With rSCAN, we obtain for spinel ZnGa2O4 in Fd-3m a calculated band gap of 3.18 eV.
Calculations on ordered MgSi0.5Ge0.5PAs in C2 with PET-MAD-S 1.6 (machine-learned potential) yield a volume of 22.8 Å³/atom.
With BEEF-vdW, we obtain for ZnBi2F12 in P-1 an electron effective mass of 0.80 m_e.
Calculations on Sn substituting for Ge in ZnGeO3 in Pnma (1 in 8) with GGA-PBEsol yield a calculated widest gap near the Fermi level of 1.825 eV and a calculated gap between filled and empty levels of 1.825 eV.
Calculations on Fe substituting for Ni (next to 3 Al, 1 Cu, 4 Hf and 3 Ni) in Hf2Ni3CuAl2 in P3m1 (16.7% Fe) with optB88-vdW yield a density of states within about 0.4 eV of the Fermi level of 0.610 states/eV per atom.
With MS0, we obtain for ordered Sc0.6In0.2Ga0.2N in Imm2 a calculated smallest direct gap of 1.600 eV.
Calculations on the (010) surface of Na2TiNi2S4 in C2/m (5.2 Å film) with HSE yield an ionization potential of 4.53 eV.
With rev-vdW-DF2, we obtain for Ti2NbC in C2/m (remark: doubtful: it includes the strain energy of another functional's geometry) a formation energy of -0.47 eV/atom.
With HSE, we obtain for the (010) surface of Y6BiSe5 in C2/m (6.1 Å film) a work function of 2.68 eV.
With r²SCAN, we obtain for a neutral Ba-on-K antisite in KBaHgSb in F-43m (32-atom cell, from the pure elements) (remark: doubtful) a formation energy of -0.43 eV.
With r²SCAN, we obtain for YCo3NiSn6 in Cm a volume of 18.9 Å³/atom.
Calculations on substitutional Bi on the Se site (Bi_Se) in BaAg2SiSe2Te2 in C2 (1 in 8) with HSE (remark: doubtful: it includes the strain energy of another functional's geometry) yield a substitution energy of 2.27 eV.
With r²SCAN, we obtain for a (110)-oriented surface of FeZn2 in Cmcm (10.2 Å film) a surface energy of 1.53 J/m2.
Calculations on Ag substituting for Zr in rock-salt ZrN in Fm-3m (1 in 27) with HSE yield a substitution energy of 5.09 eV.
Calculations on a neutral Se vacancy (V_Se) (next to 4 Pb and 2 Sn) in Pb2SnS2Se in Pm (24-atom cell) with r²SCAN yield a mean outward shift of the defect site's first shell of neighbours of -0.175 Å and a largest shift of a host atom of 0.613 Å.
With MACE-MPA-0 (machine-learned potential), we obtain for a neutral Fe vacancy (V_Fe) (site 2 of 2) in FeNi2 in P-62m (27-atom cell, Fe-rich) a formation energy of 1.10 eV.